Calculated properties

We ran PBEsol on the Y-Pd-Mn-Ga compound Y2PdMn3Ga4 (P-4m2, #115) and found that its enthalpy of formation is -0.31 eV atom⁻¹.